- 2H-WSe2, vacancy–vacancy defect pair (V_W–V_Se), 2H polytype, at the measured lattice, charge 0, atom: W with 5 Se at 2.41 to 2.59 Å and 1 W at 2.90 Å, 2.4 Å from the defect: r2SCAN ΔSCF (remark: such values missed their lab check, which had only other elements) W 4f core-electron binding energy shift (ΔCEBE) relative to the pristine lattice 0.03 eV, W 4f initial-state CLS vs. defect-free bulk 0.09 eV, final-state contribution to the W 4f core-level shift relative to the perfect crystal -0.06 eV
- a-InGaZnO (In:Ga:Zn = 3:1:1), In atom (with a share of the trapped electrons; neighbours O at 2.14, 2.21 and 2.26 Å; nearest metal Ga at 3.13 Å; 1.3 Å from the defect) at an O vacancy (charge 0; the missing O was bonded to 2 In and 1 Zn; nearest metals In at 1.3 Å, In at 2.2 Å, Zn at 2.8 Å, Ga at 3.2 Å and In at 3.5 Å): r2SCAN (remark: a learned potential made the glass; includes a lasting rearrangement of the glass) change in s-orbital occupation in the atomic sphere relative to the same atom in the defect-free structure 0.25
- amorphous SiBCN (hydrogen content 8 at.%, cell composition Si28B24N54C8H10), one CO2 molecule, most stable site in a single supercell, center 2.78 Å from the nearest unperturbed host atom, shortest guest–host distance d(O–H) = 2.21 Å, static: r2SCAN+rVV10 (remark: the glass is a bond-switching model; for the intact gas, which may also react with the glass) ω_harm of the guest (highest mode, fixed host) 2400 cm-1, ω_harm of the guest (2nd highest mode, fixed host) 1350 cm-1, 3rd highest harmonic normal-mode frequency of the gas species with the glass network fixed 620 cm-1, 4th highest harmonic vibrational wavenumber of the guest in the rigid glass 600 cm-1, 5th highest harmonic vibrational wavenumber of the guest in the rigid glass 160 cm-1, 6th highest harmonic vibrational wavenumber of the guest in the rigid glass 150 cm-1
- ZnInGaO4 (space group R3m), Au on Ga's site, ordered model, neutral: PBEsol interatomic distance r(Au–O) to the 5th closest O atom 2.38 Å, spring constant along the line from gold to the 5th closest oxygen atom 1.4 eV/Å²
- monoclinic HfO2 (space group No. 14), migration of the Nb_Hf–V_Hf pair, path: the lowest for long-range travel along one line, charge -3: HSE06 (remark: a rival form or path lies close; not checked against measurements) migration volume (positive if pressure raises the barrier) 5.4 Å3, slope of migration energy vs. tensile biaxial strain in the (001) plane 12 meV/%, strain coefficient of the migration energy under uniaxial tension along [100] -76 meV/%
- reaction MoO2Br2(g) + H2(g) → Mo(s) + O2(g) + 2 HBr(g): CCSD(T) with measured sublimation enthalpies ΔrH(298 K) 4.58 eV
- the reaction AlH3F* → AlH3* + F* on Al-terminated γ-TiAl(110): rev-vdW-DF2 (remark: this method missed its lab check; a bond is so stretched that an adsorbate may be little more than its pieces; the barrier may be far too high, as the path may not begin at the reactant's lowest pose) Ea from the adsorbed reactant 1.03 eV
- W-terminated WC-type WC(0001) / fcc Cu(111) junction, stacking from bottom to top, 3:4 coincidence cell, strain ≤ 0.1%, close-packed rows rotated by 30° from one crystal to the next: r2SCAN + Landauer transport (remark: this method missed its lab check on sharp joins of pure metals; an idealized interface) RA 18.3 fΩ m², mode-averaged reflection probability of electrons injected from the bottom WC electrode 78.4 %, average probability that an electron coming from the upper Cu is reflected 95.7 %, Landauer conductance divided by cross-sectional area 0.04771 ×10¹⁵ S/m²
- Ag5Ba (space group No. 191): RPBE (remark: not checked against measurements) ρλ along the a axis at constant λ 22.1 ×10⁻¹⁶ Ω m², ρλ along the c axis at constant λ 9.04 ×10⁻¹⁶ Ω m², direction-averaged ρ₀λ product (constant mean free path approximation) 14.9 ×10⁻¹⁶ Ω m²
- amorphous Ru50Ta50 with one added Ir atom, initial guess: largest voids, structure relaxed, mean across sites: r2SCAN (remark: not checked against measurements; a learned potential made the glass) heat of solution relative to bulk Ir -0.21 eV, solution energy at the saddle point of the lowest-barrier hop, relative to bulk Ir 0.82 eV
- Ru(PhEt)(chd) adsorbed on Ru(0001) precovered with 7.5 NH per nm², 1.59 nm² cell, PhEt: ethylbenzene, chd: 1,3-cyclohexadiene: rev-vdW-DF2 net Bader charge of the adsorbate -0.05 e, adsorbate-induced work function change 0.00 eV, harmonic ν_max of the adsorbate 3093 cm-1
- ZrO2(-111) (monoclinic, clean surface), F atom (in F5W; bonded to W; 1.3 Å above the adsorbate-free surface's top heavy atom) of reacted WF6 (split into F5W (on O and Zr) and F (on Zr)), surface concentration Γ = 0.75 nm⁻²: HSE06 ΔSCF on r2SCAN+rVV10 geometries (remark: its lab check passed, but had no case like this; other products may be lower) EB(F 1s) (adsorbate-free surface E_vac = 0, calibrated to one experimental line) 690.56 eV
- Zr (space group No. 194), Cd_Zr at the (0001) I2 stacking fault: r2SCAN (remark: this method missed its lab check) Δγ per 1% of sites (dilute random solution estimate) -12.5 mJ/m²
- tBuCOOH adsorbed on bare β-Mo2N(001), coverage 0.69 per nm², intact: r2SCAN+rVV10 (remark: the surface is metastable, as it has a lower form) net Bader charge of the adsorbate -1.03 e, work function shift upon adsorption -0.11 eV
- gas-phase dissociative ionization e⁻ + InH(OMe) → InH + OCH3⁺ (rearranged) + 2 e⁻: r2SCAN-D4//ωB97X-D3(BJ) (remark: not checked against measurements) thermochemical reaction threshold ΔE(0 K) 9.31 eV
- the aqueous cleavage of the Ga-N bond of Ga(OH)2(H2O)-NH2 (a cluster model of GaN) by OH⁻, 3 further explicit waters, etchant at 1 mol/L, hydrolysis: PBE0-D3(BJ)/SMD//B3LYP-D4 (remark: this method missed its lab check; the change with temperature is unreliable; the metal has fewer neighbors than in many solids, so may react far more easily than its film; the metal may hold too few waters; ωB97M-V's barriers on metals are below measured ones) base-10 logarithm of the per-bond Eyring rate in s⁻¹ at 80 °C and an etchant concentration of 1 mol L⁻¹ 10.5